Calculated properties

thermal ALD of Ti5Si3 on Si/Ti-terminated Ti5Si3(0001) from TiI4, then Si2Cl6, then H2, doses: 10 Pa for 2 s then 100 Pa for 10 s then 100 Pa for 10 s, with 5 s purges by a mean-field microkinetic model on rev-vdW-DF2 (worse than guessing on published processes) (remark: this model missed its lab check; some by-products' volatility is assumed; no growth of Ti5Si3; that may be false, as this functional puts deposition too far uphill) => net GPC (Si, 200 °C) 0.034 atoms/nm², net GPC (Ti, 200 °C) 0.033 atoms/nm², net GPC (Si, 300 °C) 0.14 atoms/nm², net GPC (Ti, 300 °C) 0.070 atoms/nm²
thermal ALD of TiSi2 on Si/Ti-terminated C54-TiSi2(131) (axes a < b < c) from Ti(CH3)2Cp2, then SiH3N(CH3)2, doses: 10 Pa for 2 s then 100 Pa for 10 s, with 5 s purges by a mean-field microkinetic model on r2SCAN+rVV10//rev-vdW-DF2 (worse than guessing on published processes) (remark: this model missed its lab check; the model has no sink for the precursor's carbon, so any that stays limits growth; saturation is unsure, as dense layers rebuild the surface; no growth of TiSi2, with solid SiC favoured; that may be false, as this functional puts deposition too far uphill) => net GPC (Si, 100 °C) 0.00 atoms/nm², net GPC (Ti, 100 °C) 0.00 atoms/nm²